First-principles data

With r2SCAN+D3(BJ)-ATM, we obtain for Pt3HfMg2(10-10) [P-3m1, No. 164] (11.8 Å thick film) a workfunction of 3.8 eV. With HSE06, we obtain for cadmium replacing bismuth (site 2 of 4) in a sheet of Bi4Sb2S2Te7 (Cd doping level: 12.5%) (remark: doubtful) a workfunction of 5.7 eV. With MGGAC, we obtain for a thin (110)-oriented layer of CuAgScY (~10 Å thick, outermost Y replaced by Lu) a workfunction of 3.6 eV. With HSE06, we obtain for D019 Fe3Ge(10-10) (13.1 Å thick film) (remark: doubtful) a workfunction of 4.6 eV. With HSE06, we obtain for Pd2LaBaSb2(11-20) [P-3m1, No. 164] (6.8 Å thick film) a workfunction of 3.9 eV. Calculations on a thin (0001)-oriented layer of Zn2IrGe (approximately 8 Å thick, indexed in the ordered unit cell, with Cu on the outermost Zn sites) with HSE06 yield a workfunction of 4.5 eV. Calculations on Pd5Pt(010) [C2/m, No. 12] (12.4 Å thick film) with r2SCAN+SOC yield a workfunction of 4.9 eV. Calculations on the (010) surface of TiTaAl4 [Cmcm] (6.1 Å film) with WC yield a workfunction of 4.0 eV. With PBEsol, we obtain for SnNiRhHf(110) [F-43m, No. 216] (9.0 Å thick film) a workfunction of 4.2 eV. With LDA, we obtain for the (110) surface of LiScPdSn [F-43m] (6.8 Å film) a workfunction of 2.7 eV. Calculations on Ni4Co(100) [I4/m, No. 87] (8.2 Å thick film) with HSE06 (remark: doubtful) yield a workfunction of 4.2 eV. With HSE06, we obtain for the (010) surface of AgCuNiSn [P21/m] (4.3 Å film) a workfunction of 4.3 eV. With LDA, we obtain for Ni3Pd2Co2(110) [Imm2, No. 44] (10.4 Å thick film) a workfunction of 5.2 eV. With HSE06, we obtain for a thin (110)-oriented layer of Al2AuSc3 (~10 Å thick, outermost Al replaced by In) a workfunction of 4.3 eV. Calculations on ZnLaCa(100) [I4mm, No. 107] (7.2 Å thick film) with r2SCAN+SOC yield a workfunction of 2.9 eV. Calculations on the (100) surface of ScAgGa [Immm] (6.7 Å film) with HISS yield a workfunction of 4.3 eV. Calculations on Al2PtBa(001) [Cmcm, No. 63] (3.7 Å thick film) with rMS-RPBEl yield a workfunction of 3.1 eV. With HSE06, we obtain for a thin (101)-oriented layer of CuNb2 (approximately 8 Å thick) a workfunction of 4.0 eV. Calculations on NiCr4V5(110) [P4/mmm, No. 123] (6.1 Å thick film) with HSEsol yield a workfunction of 5.0 eV. Calculations on a sheet of TiMoReS6 with r²SCAN yield a workfunction of 5.6 eV. With r2SCAN+SOC, we obtain for the (100) surface of MgPt5Pd2 [I4/mmm] (9.7 Å film) a workfunction of 5.1 eV. Calculations on NiCaSi3(100) [I4mm, No. 107] (4.0 Å thick film) with r²SCAN yield a workfunction of 4.2 eV. With r²SCAN, we obtain for a thin (100)-oriented layer of HfScMg (~8 Å thick, outermost Mg replaced by In) a workfunction of 3.3 eV. With r²SCAN, we obtain for ZrHfN2(11-20) [P63/mmc, No. 194] (7.9 Å thick film) a workfunction of 3.4 eV. Calculations on the (001) surface of Ti2V3C4 [C2/m] (6.3 Å film) with vdW-DF3-opt1 yield a workfunction of 3.4 eV. With LDA, we obtain for VTi2Si3(010) [Amm2, No. 38] (5.6 Å thick film) a workfunction of 4.7 eV. Calculations on the (100) surface of Sn5Se5S [C2/m] (6.1 Å film) with PBEsol yield a workfunction of 4.8 eV. With HSE06, we obtain for Sn2InCu(110) [P4/mmm, No. 123] (11.3 Å thick film) a workfunction of 4.1 eV. Calculations on the (100) surface of NbVB [I4/mmm] (4.9 Å film) with r²SCAN yield a workfunction of 4.0 eV. With PBEsol, we obtain for Ni4Rh3(101) [I4/mmm, No. 139] (7.8 Å thick film) a workfunction of 4.7 eV. Calculations on Al5Ni3PtRu(110) [P4mm, No. 99] (6.3 Å thick film) with vdW-DF2 yield a workfunction of 4.9 eV. With HSE06, we obtain for the (110) surface of La3Ag4Sn2Ge2 [C2/m] (19.4 Å film) a workfunction of 3.6 eV.